Simulation summary

cubic Pd3Al [Pm-3m, cubic] was studied in PET-OMat-S (machine-learned potential), where its average volume per atom equals 14.9 Å3/atom.